SnPS3 [R-3], sheet, 3 layers / HSEsol / ionization potential 6.13 eV
phosphorus [No. 164], nanosheet, 2 layers / rev-vdW-DF2 / ionization potential 5.80 eV
aluminum selenide [No. 156], nanosheet, 2 layers / r²SCAN+rVV10 (remark: doubtful) / ionization potential 6.86 eV
K3F2Br(100) surface [No. 71], 8.5 Å film / r²SCAN+SOC / ionization potential 5.27 eV
MgHg2SSe2(100) surface [No. 36], 12.7 Å film / PBEsol / ionization potential 5.88 eV
lead(IV) sulfide(001) surface [No. 205], 10.3 Å film / r2SCAN / ionization potential 4.33 eV
In2SiS3 [No. 2], nanosheet, 2 layers / r²SCAN+rVV10 / ionization potential 5.07 eV
NaCdAs(001) surface [No. 62], 8.0 Å film / HISS / ionization potential 3.49 eV
PdNiF6(11-20) surface [No. 148], 4.9 Å film / HISS / ionization potential 11.45 eV
chromium triiodide, titanium incorporated on the chromium sublattice (Ti_Cr) in a sheet, 1 in 8 / r2SCAN / ionization potential 5.40 eV
RaCa2Sb2(11-20) surface [No. 164], 10.3 Å film / HISS+SOC / ionization potential 4.11 eV
BiSbSeTe2, sheet / r2SCAN (remark: doubtful) / ionization potential 5.36 eV
Pb2CdSnTe4(110) surface [No. 99], 6.3 Å film / LDA / ionization potential 4.66 eV
CaAgBi(10-10) surface [No. 186], 4.2 Å film / r2SCAN / ionization potential 4.17 eV
HgZnSeTe [Pmn21], (100) surface, 4.3 Å film / r²SCAN+SOC / ionization potential 5.60 eV
Rb2OsO4(101) surface [No. 121], 15.2 Å film / MS1 / ionization potential 3.58 eV
Rb3NiO2, slab model of the (100) surface, about 9 Å thick, with K for the outermost Rb / HISS / ionization potential 2.66 eV
K2SrCd2O4(010) surface [No. 12], 7.4 Å film / r2SCAN / ionization potential 4.06 eV
CuZnAs(110) surface [No. 216], 4.1 Å film / r2SCAN / ionization potential 3.86 eV
cadmium oxide, slab model of the (10-10) surface, about 13 Å thick / r2SCAN / ionization potential 5.71 eV
TlCrOsO6(11-20) surface [No. 149], 10.2 Å film / r2SCAN / ionization potential 6.09 eV
Na2SrCoO4(100) surface [No. 82], 5.7 Å film / HISS / ionization potential 6.68 eV
CrPO5 [No. 85], nanosheet, 2 layers / LDA / ionization potential 7.01 eV
BaGaAlTe4, (100) film, about 8 Å thick (on the ordered crystal's own axes) / HSE06 / ionization potential 5.89 eV